Simulation summary

CuO4Tm2 [No. 64] | r2SCAN meta-GGA | volume 12 Å³ per atom